Calculations on bulk GaAs (F-43m) in which 3.12% of the gallium sites are occupied by manganese (impurity density 6.9×10²⁰ cm⁻³) (periodic array of neutral dopants, at the undoped r2SCAN lattice, site symmetry -43m, no spin-orbit coupling) with TASK on r2SCAN geometries (remark: not checked against measurements) yield a Mn character of the CBM of 0.1 % and a difference in conduction band edge energy between spin channels (minority minus majority) of 0.007 eV.